amorphous In-Ga-O with In:Ga = 1:1, O atom (neighbours Ga at 1.87 Å (which has 4 O), Ga at 1.89 Å (5 O), In at 2.02 Å (5 O)), sample 3, generated by quenching, no defect introduced by r2SCAN ΔSCF (remark: not checked against measurements; a learned potential made the glass) → ΔBE(O 1s) relative to the O mean in the defect-free film 0.07 eV
monolayer of NbOCl2 isostructural with NbOI2, at +4% strain along the metal-oxygen chain axis with the other axis held, in a form with no polar shift, on the polar form's lattice by LDA (remark: not checked against measurements) → E_tot − E_tot(polar) 215.34 meV per 8-atom cell